{"formula": "H_i in a-In-Ga-O (In:Ga = 1:1)", "case": "per-site values, averaged", "xc": "r²SCAN", "remark": "a learned potential made the glass; not checked against measurements; some of its traps are shallow in r2SCAN, and may ionise in a larger cell", "E(OH beside 2 trapped e⁻) − E(hydride) at charge -1 [eV]": -0.35}
{"formula": "single Cu adatom on the Cu_0.75Cr_0.25 surface alloy on Cu(100) (alloyed in the top layer only)", "xc": "GGA-PBEsol", "remark": "the added element's arrangement is assumed", "shortest distance to an Cu atom at the transition state of the lowest-barrier hop [Å]": 2.26, "perpendicular height at the transition state for the most favourable hop, referenced to the clean surface's highest atom [Å]": 1.77, "q_Bader(TS), lowest-barrier hop [e]": -0.11, "unsigned Hirshfeld spin moment of the adatom in the transition state for the easiest hop [μ_B]": 0.12}